Computed values

At the CCSD(T)//PBE0-D3(BJ) level, the gas-phase reaction AlMe2I → AlMe2 + I (remark: not checked against measurements) shows a bond dissociation enthalpy at 298 K of 363.7 kJ/mol.